{"formula": "tetragonal Ag7Cu", "sg": "I4/mmm, No. 139", "case": "neutral antisite copper on the silver sublattice (Cu_Ag) (next to 8 Ag and 4 Cu), 32-atom cell, Ag-rich", "xc": "PBEsol", "formation energy E_f [eV]": -0.10}
{"formula": "aragonite (CaCO3)", "case": "(001) surface, 4.0 Å film", "xc": "HSE06", "computed direct gap Eg,dir [eV]": 5.445}
{"formula": "hexagonal Mg6CoSn2", "sg": "P-62m, No. 189", "xc": "v2-sregTM", "electronic DOS in a window of about ±0.4 eV centered on the Fermi energy [states/eV per atom]": 0.457}
{"formula": "orthorhombic Lu2PdCu", "sg": "Pmc21, No. 26", "xc": "r²SCAN", "electronic DOS in a window of about ±0.4 eV centered on the Fermi energy [states/eV per atom]": 0.584, "arithmetic mean of the Voigt and Reuss shear moduli [GPa]": 31.08, "Young's modulus (Voigt–Reuss–Hill average) [GPa]": 83.75, "Voigt-Reuss-Hill Poisson ratio ν_VRH": 0.347, "longitudinal wave velocity of the polycrystalline aggregate [km/s]": 3.539, "transverse elastic wave velocity in the polycrystal [km/s]": 1.711}